DFT results

crystal & space group & system & functional & remark & result \\
\hline
As$_{4}$Ga$_{4}$InP & R3m & +0.75% biaxial strain in the (0001) plane & DD-RSH-CAM & - & computed lowest direct band-gap energy E$_{dir}$ 0.847 eV \\
copper germanide Cu$_{7}$Ge & Fm$\bar{3}$m & +0.75% shear strain between [110] and [001] & WC & - & density of states within about 0.2 eV of the Fermi energy 0.276 states/eV per atom \\
O$_{5}$SiW & C2/c & - & DFT (r2SCAN) & - & computed energy band gap 2.89 eV \\
Cd4SbAs3Br4 & Cm & - & HSE06+D3(BJ) & doubtful: it relaxed to a cell whose proportions differ from the given one's by over 8% & computed energy band gap 0.94 eV \\
MgRuGa intermetallic & I4mm & - & hybrid DFT (HSE06) & - & computed energy band gap 0.00 eV \\
GeMoO$_{2}$ & R$\bar{3}$m & -1% uniaxial strain along [11-20] & DFT-PBEsol & - & mean Fermi velocity ⟨v$_{F}$⟩ 6.232 10⁵ m/s; strain energy 0.644 meV atom⁻¹; uniaxial normal stress (compression negative) -2.047 GPa \\
CCdHf$_{2}$ & R3m & - & MACE-MPA-0 (machine-learned potential) & - & single-crystal elastic constant C44 48.94 GPa; VRH Poisson's ratio 0.271; isotropic aggregate V$_{P}$ 4.095 km/s; v$_{t}$ (polycrystal) 2.297 km/s; Debye temperature (elastic) 292.0 K \\
La$_{8}$AgAuAl$_{2}$ intermetallic & I4/mmm & - & DFT (r2SCAN) & - & average volume per atom 30.0 A^3/atom \\